DFT results

According to MS2, orthorhombic Ir2W (#63) (remark: doubtful: it includes the strain energy of another functional's geometry) has a formation energy of -0.30 eV/atom. At the LDA level, monoclinic AgYSe2 (#12) ((010) biaxial strain, ε = +1%) (remark: doubtful: the result may owe much to the strain of another method's geometry) shows a calculated E_g^dir of 1.500 eV. According to HSE, tetragonal SnCs2ClBr5 (#107) (with the lattice vectors of Cs2GeClBr5) has a calculated E_g^dir of 2.711 eV. According to r²SCAN, orthorhombic Zn4BeSe3Te2 (#44) (ε_[010] = -1%, uniaxial) (remark: without LO-TO splitting) has a maximum zone-center phonon frequency (no LO-TO splitting) of 485 cm-1.